compound  system  functional  remark  CQ(⁶⁷Zn) [MHz]  nuclear quadrupole coupling asymmetry η  Voronoi atomic spin population ρ [electrons]  s contribution to the site's PAW-sphere spin magnetisation [electrons]  p-projected spin magnetization within the atom's PAW sphere [electrons]  d-orbital spin population in the atom's PAW sphere [electrons]
ZnO  nearest-neighbor Ag_{Zn}–V_{Zn} pair, charge +1, spin 1, about C1 symmetry, nucleus: Zn with 4 O at 1.94 to 2.02 Å, 3.97 Å from the atom with the most spin  HSE06 hybrid DFT  the ground state is unsure  18.5  0.30  0.007  -0.005  -0.005  0.018